Formula	System	Method	Remark	Total electron-impact ionization cross section at 50 eV [Å²]	Total electron-impact ionization cross section at 70 eV [Å²]	Total electron-impact ionization cross section at 100 eV [Å²]	Total electron-impact ionization cross section at 200 eV [Å²]	Total electron-impact ionization cross section at 500 eV [Å²]	Total electron-impact ionization cross section at 1000 eV [Å²]
gaseous Al(OH2)	name: aquaaluminium	binary-encounter-Bethe (BEB) theory on G0W0 levels//ωB97X-D3(BJ)	not checked against measurements; a structure keeps a stray imaginary mode	8.11	7.67	6.87	4.95	2.75	1.63
gaseous SiMe2I	name: iododimethylsilicon	binary-encounter-Bethe (BEB) theory on G0W0 levels//ωB97X-D3(BJ)	not checked against measurements	15.6	15.6	14.5	10.8	6.01	3.57
gaseous IrCp(PF3)	name: (cyclopentadienyl)(trifluorophosphine)iridium	binary-encounter-Bethe (BEB) theory on G0W0 levels//ωB97X-D3(BJ)	not checked against measurements; a ground state's spin is unsure	23.3	24.9	24.6	20.2	12.2	7.50
gaseous MoCl(PMe3)	name: chloro(trimethylphosphine)molybdenum	binary-encounter-Bethe (BEB) theory on G0W0 levels//ωB97X-D3(BJ)	not checked against measurements	23.8	24.3	23.1	17.7	10.1	6.06
gaseous MgH(NEt2)	name: (diethylamido)hydridomagnesium	binary-encounter-Bethe (BEB) theory on G0W0 levels//ωB97X-D3(BJ)	not checked against measurements	17.4	18.0	17.2	13.3	7.63	4.59
gaseous SiMe2(iPr)	name: isopropyldimethylsilicon	binary-encounter-Bethe (BEB) theory on G0W0 levels//ωB97X-D3(BJ)	not checked against measurements	18.8	19.4	18.5	14.3	8.15	4.89
gaseous WMe	name: methyltungsten	binary-encounter-Bethe (BEB) theory on G0W0 levels//ωB97X-D3(BJ)	not checked against measurements	11.2	11.2	10.5	7.95	4.53	2.71
gaseous Fe(CO)3(thf)	name: tricarbonyl(tetrahydrofuran)iron	binary-encounter-Bethe (BEB) theory on G0W0 levels//ωB97X-D3(BJ)	not checked against measurements	23.4	25.8	26.1	22.2	13.9	8.64
gaseous PhNHMe	name: N-methylaniline	binary-encounter-Bethe (BEB) theory on G0W0 levels//ωB97X-D3(BJ)	not checked against measurements	19.0	20.0	19.3	15.2	8.88	5.37
gaseous CoCp(C2Me2)(CO)	name: (2-butyne)(carbonyl)(cyclopentadienyl)cobalt	binary-encounter-Bethe (BEB) theory on G0W0 levels//ωB97X-D3(BJ)	not checked against measurements	27.7	29.8	29.6	24.5	15.0	9.29
gaseous SiMe2(iBu)	name: isobutyldimethylsilicon	binary-encounter-Bethe (BEB) theory on G0W0 levels//ωB97X-D3(BJ)	not checked against measurements	21.5	22.3	21.3	16.5	9.43	5.66
gaseous Ir(acac)3	name: tris(acetylacetonato)iridium	binary-encounter-Bethe (BEB) theory on G0W0 levels//ωB97X-D3(BJ)	not checked against measurements	54.0	57.5	56.5	45.6	27.2	16.6